{"formula": "RuNiAl₂", "case": "(110) slab, about 10 Å thick, with Cu for the outermost Al", "xc": "r2SCAN meta-GGA", "computed band gap [eV]": 0.0}